With DFT (r2SCAN), we obtain for SrCdP2O7 (P21/c) a calculated bandgap energy of 4.51 eV.